Computed values

| compound | space group | system | method | remark | result |
|---|---|---|---|---|---|
| orthorhombic La3OZn | Imma, #74 | - | r2SCAN+rVV10 | - | rms atomic displacement of lanthanum per Cartesian direction at 298 K 0.121 Å; rms atomic displacement of zinc per Cartesian direction at 298 K 0.141 Å; rms atomic displacement of oxygen per Cartesian direction at 298 K 0.101 Å |
| Lu3IrO7 | P21/m | - | r2SCAN meta-GGA | - | E_above_hull 33 meV/atom; E_coh per atom 6.52 eV per atom; volumetric mass density 10.25 g/cm³; DFT+SOC formation energy -2.895 eV per atom; cohesive energy with SOC 6.42 eV per atom |
| tetragonal MgMoO6Ti | P42nm, #102 | - | r2SCAN meta-GGA | - | mean ε∞ 6.59 |
| SrAl12O19 | P63mc | at 600 K | r2SCAN meta-GGA | - | median mean free path of heat-carrying phonons 6.1 nm; median heat-carrier speed 4.4 km/s; median lifetime of heat-carrying phonons 1.5 ps |
| SrBiSbO6 | P-31c | - | r2SCAN meta-GGA | - | dω_max/dP 5.4 cm-1/GPa; mode gamma of the highest-energy phonon 0.68; smallest Gruneisen parameter of phonon modes at 50 cm-1 and above -0.73; bulk modulus 81 GPa |
| tetragonal GeIn2MgN4 | I-42m, #121 | mobile holes (h⁺) | r2SCAN + spin-orbit coupling | The undoped crystal's own electrons and holes change the coefficient by 10 μV/K or more up to 10¹⁸ per cm³ at 900 K, and the second set's often at heavier doping and lower temperature too. Those values hang on the gap, and on giving electrons and holes the same relaxation time. r2SCAN usually makes a gap too narrow. HSE06 gives these bands a gap of 1.94 eV | (PF/τ)_max (300 K) 20 ×10¹⁰ W/(m K² s); (PF/τ)_max (600 K) 57 ×10¹⁰ W/(m K² s); (PF/τ)_max (900 K) 81 ×10¹⁰ W/(m K² s) |
| hexagonal CuHo3S7Sn | P63, #173 | - | r2SCAN meta-GGA | - | maximum longitudinal piezoelectric coefficient e33* 0.78 C/m2; largest longitudinal piezoelectric modulus d 14.8 pC/N; largest piezoelectric shear constant d 16.4 pC/N; hydrostatic piezoelectric strain coefficient (magnitude) 5.2 pC/N; piezoelectric voltage constant g33 maximized over crystal orientation 104 mV m/N; largest electromechanical coupling k_t² 5.3 % |
| monoclinic As2BaIn2 | P2/m, #10 | at 600 K | r2SCAN+rVV10 | - | phonon frequency below which 50% of the heat is carried for a grain size of 100 nm 46 cm⁻¹; phonon frequency below which 90% of the heat is carried for a grain size of 100 nm 93 cm⁻¹ |
| orthorhombic F4KSm | Pnma, #62 | - | r2SCAN meta-GGA | - | square root of the a-axis mean-square displacement of F at 298 K 0.101 Å; root-mean-square displacement of fluorine atoms along b at 298 K 0.097 Å; root mean square atomic displacement (F, ∥ c, 298 K) 0.101 Å |
| grossite (Al4CaO7) | - | mobile holes (h⁺) | r2SCAN + spin-orbit coupling | The holes are so heavy that they may hop rather than move in bands, which the calculation assumes | (PF/τ)_max (300 K) 12 ×10¹⁰ W/(m K² s); (PF/τ)_max (600 K) 11 ×10¹⁰ W/(m K² s); (PF/τ)_max (900 K) 10 ×10¹⁰ W/(m K² s) |
| ScHBrCl | P63mc | at 300 K | r2SCAN+rVV10 | - | lattice contribution to the thermal conductivity parallel to a 14 W m⁻¹ K⁻¹; lattice contribution to the b-axis thermal conductivity 14 W m⁻¹ K⁻¹; phonon thermal conductivity parallel to c 1.4 W m⁻¹ K⁻¹ |
| PdAuF6 | P-1 | at 300 K | r2SCAN+rVV10 | - | lattice contribution to the thermal conductivity parallel to a 2.4 W m⁻¹ K⁻¹; lattice contribution to the b-axis thermal conductivity 2.2 W m⁻¹ K⁻¹; phonon thermal conductivity parallel to c 3.9 W m⁻¹ K⁻¹ |